α-cristobalite SiO2(101) with 4.9 single silanols per nm², N atom (in C6H20HfN3O3Sn; bonded to 2 C, Sn and Hf) of the adsorbed product of the step Hf-O-H* + Sn(NMe2)4 → Hf-O-Sn(NMe2)3* + HNMe2 (earlier: HfCl4 binds at O-H and loses Cl as HCl, then H2O replaces the grafted group's Cl with OH, releasing HCl (three times)), coverage 0.61 per nm² by HSE06 ΔSCF on r²SCAN+rVV10 geometries (remark: its lab check passed, but had no case like this; the product may have lower forms) → N 1s XPS binding energy referred to the vacuum level of the surface before adsorption and calibrated to a single measured peak 404.70 eV
amorphous Si3N4 with 4.3 NH2 and 4.3 NH per nm², surface N atom (bonded to 2 H and Si, and to Hf of the adsorbate; level with the adsorbate-free surface's top heavy atom) beside intact adsorbed HfI4, coverage 0.86 per nm² by HSE06 ΔSCF on r²SCAN+rVV10 geometries (remark: its lab check passed, but had no case like this; one small patch, and a learned potential made the glass; the surface is metastable, as it has a lower form; at best metastable, as a reacted form is lower) → N 1s XPS binding energy referred to the vacuum level of the surface before adsorption and calibrated to a single measured peak 403.32 eV, XPS chemical shift of N 1s from the substrate component 2.24 eV